{"formula": "HfSnS3Te", "sg": "Cm, no. 8", "case": "point defect V_{Hf}^0 (4-fold site), supercell size: 24 atoms", "xc": "HISS", "density of states within about 0.4 eV of the Fermi level [states/eV per atom]": 0.016}